- loss of H⁺ and 2 H2O from [FeCl3(H2O)3] to form [FeCl3(OH)]⁻ in water: ωB97M-V/C-PCM//B3LYP-D4 with no outer waters and a literature proton hydration energy (remark: the same calculation in ωB97M-V/SMD missed its lab check) pK_a at 25 °C -2.7
- acid dissociation C6H14NO4⁺ ⇌ C6H13NO4 + H⁺ in water, ligand, in any protonation state: bicinate: r2SCAN-D4/SMD//B3LYP-D4 with no outer waters and a literature proton hydration energy (remark: the same calculation in ωB97M-V/SMD missed its lab check; the method's mean absolute error on like measurements is 3.4 log units) pK_a at 25 °C -0.1
- the aqueous equilibrium [Sc(OH)(H2O)5]²⁺ ⇌ [Sc(OH)2(H2O)4]⁺ + H⁺: PBE0-D3(BJ)/SMD//B3LYP-D4 with 12 explicit outer waters (remark: the same calculation in ωB97M-V/SMD missed its lab check; the method's mean absolute error on like measurements is 2.2 log units) pK_a at 25 °C 5.4
- solution-phase equilibrium [As(OH)2(H2O)]⁺ ⇄ [As(OH)3] + H⁺ (solvent: water): ωB97M-V/SMD//B3LYP-D4 with 12 explicit outer waters plus a DLPNO-CCSD(T) correction found without them (remark: the same calculation in ωB97M-V/SMD missed its lab check; the method's mean absolute error on like measurements is 1.9 log units; a structure keeps a stray imaginary mode) pK_a at 25 °C -2.1